First-principles data

r²SCAN run on Mg5Tc2N8 [Pm] finished: magnetization M = 0.00 μ_B/atom
r²SCAN+rVV10 run on LiCa3AlAs2Se2 [P2/m] finished: magnetization M = 0.00 μ_B/atom
r²SCAN run on CsAg2I3 [Pnma] finished: magnetization M = 0.00 μ_B/atom
r²SCANh run on Mg5ScNb5SiO21 [P1] finished: magnetization M = 0.00 μ_B/atom
r²SCAN run on BaCuInS3 [Cmcm] finished: magnetization M = 0.00 μ_B/atom
r²SCAN run on Zn2NiO4 [C2/m] finished: magnetization M = 0.00 μ_B/atom
r²SCAN+rVV10 run on alpha-AgSbS2 [C2/c] finished: magnetization M = 0.00 μ_B/atom
HSE06+D3 run on PbPdO3 [R-3] finished: magnetization M = 0.00 μ_B/atom
r²SCAN run on RuCuGe2 [Pmn2_1] finished: magnetization M = 0.00 μ_B/atom
r²SCAN run on TiGe2O6 [Pbcn] finished: magnetization M = 0.00 μ_B/atom
r²SCAN run on Li3Mn3O8 [Pmna] finished: magnetization M = 0.57 μ_B/atom
r²SCAN run on TiTa2N4 [R-3m] finished: magnetization M = 0.00 μ_B/atom